Computed values

ordered In0.8Al0.2N [R3m], -3% uniaxial strain parallel to [1-100] by PET-OMat-S (machine-learned potential) => energy relative to the unstrained cell 6.661 meV/atom, uniaxial stress, positive in tension -4.675 GPa
FeCoPt2Ni4 [C222] by PET-OMat-S (machine-learned potential) => shear modulus (Hill average) 92.50 GPa, Young's modulus (Hill average) 218.9 GPa, highest zone-centre vibration of the computed cell 266.2 cm⁻¹, energy of mixing from CoPtNi2 and FePtNi2 in the I-4m2 structure 0.497 meV/atom, Poisson's ratio (Hill average) 0.183, longitudinal speed of sound in a polycrystal 4.348 km/s
Sc2TiN [Immm] by RPA@r2SCAN => formation energy -0.95 eV per atom
Cd3Al2Te6 [R3] by MACE-MPA-0 (machine-learned potential) => shear modulus (Hill average) 12.07 GPa, Young's modulus (Hill average) 30.92 GPa, elastic constant C11 36.93 GPa, elastic constant C12 15.66 GPa, elastic constant C13 13.43 GPa, elastic constant C33 55.65 GPa
monoclinic Gd2O3 [C2/m] by HSE06 => largest spin moment on one atom 6.931 μB
dihafnium nitride (Hf2N) [P-3m1] by HSE06 => volume 15.5 Å³ per atom
CaNiSn2Ge [I4mm] by MACE-MPA-0 (machine-learned potential) (remark: without LO-TO splitting) => highest zone-center phonon 244 cm⁻¹
Nb6AlBi [Pm-3], keeping the Nb6InBi lattice by PBEsol (remark: without LO-TO splitting) => highest zone-center phonon 256 cm⁻¹
ordered In0.5Ga0.5Te [Cm] by HSE06 => density 5.657 g/cm³, mean distance to the nearest neighbour 2.769 Å, lattice constant a 6.895 Å, lattice constant b 12.58 Å, lattice constant c 6.861 Å, β of the conventional cell 119.8 °
MgCdSSe [P3m1], ε_biax = +1% in the (0001) plane by AM05 => energy relative to the unstrained cell 1.330 meV/atom, mean in-plane stress, positive in tension 0.837 GPa
Mo2S2SeTe [Cm], +1% biaxial strain in the (100) plane by r2SCAN+D3(BJ) (remark: without LO-TO splitting) => highest zone-center phonon 427 cm⁻¹
TaTi2SiC4 [P3m1], -1.6% uniaxial strain parallel to [0001] by OFR2 => volume 12.6 Å³ per atom
InNiF6 [R-3], +1.5% uniaxial strain parallel to [0001] by PBEsol (remark: doubtful) => volume 12.6 Å³ per atom
Pt3CuAl2 [P3m1] by PET-OMat-S (machine-learned potential) => lowest optical phonon at the zone centre (negative if imaginary) 19.97 cm⁻¹
gadolinium orthogallate (GdGaO3) [C2/m] by HSE06 => highest zone-centre vibration of the computed cell 722.8 cm⁻¹, largest spin moment on one atom 6.914 μB
ZnAl2HfN4 [I-42m] by HSE06 => electron effective mass 0.46 electron masses